wurtzite GaN, defect pair of a Mn atom occupying a Ga lattice site and a S atom occupying a N lattice site, charge +1, spin 2, about Cs symmetry, nucleus: Ga with 4 N at 1.94 to 1.96 Å, 3.29 Å from the atom with the most spin, mean of 2 alike; HSE (remark: the sign means little, as η is near 1); quadrupole coupling eQVzz/h of ⁶⁹Ga: 4.30 MHz; field-gradient asymmetry η: 0.93
beta-Ga₂O₃ (space group C2/m, #12), defect pair of a Ca atom occupying a Ga lattice site and a Ti atom occupying a Ga lattice site, charge +1, spin 1/2, on the Ga site with 6 O at a mean 2.00 Å and the Ga site with 6 O at a mean 2.00 Å, about C1 symmetry, nucleus: Ga with 6 O at 1.93 to 2.07 Å, 2.07 Å from the atom with the most spin; r2SCAN on HSE06 geometries; quadrupole coupling eQVzz/h of ⁶⁹Ga: 12.8 MHz; net spin on the atom (in its Voronoi cell): -0.006 electrons